Simulation summary

1. tetragonal La2Ni3AuGe4 (space group P-4m2, No. 115): DFT-r2SCAN bulk modulus 118 GPa